Computed values

formula  space group  theory  calculated energy gap [eV]
CuC₂P₃  No. 63  LDA  0.00